When CoNiBeSi2 (space group P3m1) is calculated with DFT-PBEsol, the square-wire resistivity ρ (w = 8 nm, T = 300 K) is 19.5 μΩ cm.
When Y3PbN (space group Pm-3m) is calculated with DFT-PBEsol, the square-wire resistivity ρ (w = 8 nm, T = 300 K) is 54.6 μΩ cm.
We ran DFT-PBEsol on cubic Li2RhGa (space group #216) and found that its square-wire resistivity ρ (w = 8 nm, T = 300 K) is 21.7 μΩ cm.
When rhombohedral Ni3CdBiS2 (space group #166) is calculated with DFT-PBEsol, the square-wire resistivity ρ (w = 8 nm, T = 300 K) is 29.3 μΩ cm.
We ran DFT-PBEsol on orthorhombic TiTa2B4 (space group #71) and found that its square-wire resistivity ρ (w = 8 nm, T = 300 K) is 23.4 μΩ cm.
We ran DFT-PBEsol on hexagonal LiTc3Pd2 (space group #187) and found that its square-wire resistivity ρ (w = 8 nm, T = 300 K) is 23.2 μΩ cm.
When trigonal ScTi2N3 (space group #164) is calculated with DFT-PBEsol, the square-wire resistivity ρ (w = 8 nm, T = 300 K) is 30.3 μΩ cm.
We ran DFT-PBEsol on orthorhombic LaPt (space group #63) and found that its square-wire resistivity ρ (w = 8 nm, T = 300 K) is 20.2 μΩ cm.
We ran DFT-PBEsol on CsCl-type YZn and found that its square-wire resistivity ρ (w = 8 nm, T = 300 K) is 74.2 μΩ cm.
When SrAl2SiP (space group P3m1) is calculated with DFT-PBEsol, the square-wire resistivity ρ (w = 8 nm, T = 300 K) is 35.4 μΩ cm.
We ran DFT-PBEsol on Nb2CS MAX phase and found that its square-wire resistivity ρ (w = 8 nm, T = 300 K) is 30.0 μΩ cm.
When cubic NaHgBi (space group #216) is calculated with DFT-PBEsol, the square-wire resistivity ρ (w = 8 nm, T = 300 K) is 77.5 μΩ cm.
We ran DFT-PBEsol on Sc2B3H (space group R-3m) and found that its square-wire resistivity ρ (w = 8 nm, T = 300 K) is 22.4 μΩ cm.
We ran DFT-PBEsol on tetragonal Sc2TcIn (space group #123) and found that its square-wire resistivity ρ (w = 8 nm, T = 300 K) is 31.6 μΩ cm.
We ran DFT-PBEsol on Pd5InSb (space group P4/mmm) and found that its square-wire resistivity ρ (w = 8 nm, T = 300 K) is 43.2 μΩ cm.
When tetragonal CaNi2Si2 (space group #139) is calculated with DFT-PBEsol, the square-wire resistivity ρ (w = 8 nm, T = 300 K) is 21.5 μΩ cm.
We ran DFT-PBEsol on NbW (space group Imma) and found that its square-wire resistivity ρ (w = 8 nm, T = 300 K) is 12.9 μΩ cm.
We ran DFT-PBEsol on CrB-type TaB and found that its square-wire resistivity ρ (w = 8 nm, T = 300 K) is 22.0 μΩ cm.
We ran DFT-PBEsol on LaRhIn5 (space group P4/mmm) and found that its square-wire resistivity ρ (w = 8 nm, T = 300 K) is 26.9 μΩ cm.
When hexagonal La3PdAl3Ge2 (space group #189) is calculated with DFT-PBEsol, the square-wire resistivity ρ (w = 8 nm, T = 300 K) is 106.1 μΩ cm.
When LaOs2Si2 (space group I4/mmm) is calculated with DFT-PBEsol, the square-wire resistivity ρ (w = 8 nm, T = 300 K) is 19.7 μΩ cm.
We ran DFT-PBEsol on rhombohedral Ti2PTe2 (space group #166) and found that its square-wire resistivity ρ (w = 8 nm, T = 300 K) is 54.7 μΩ cm.
We ran DFT-PBEsol on monoclinic Sr2PdAg3 (space group #8) and found that its square-wire resistivity ρ (w = 8 nm, T = 300 K) is 28.0 μΩ cm.